formula, case, theory, remark, net Bader charge on the adsorbate [e], work function change on adsorption [eV], highest harmonic wavenumber of the adsorbate [cm-1]
AlH3(N(CH3)3) adsorbed on Al-terminated RuAl(100) precovered with 13.0 F per nm², supercell area of 1.07 nm², rev-vdW-DF2, "the layer rearranges into a higher form than its reference, and a lower one may exist; an adsorbed state may be short-lived", 0.41, -2.96, 3056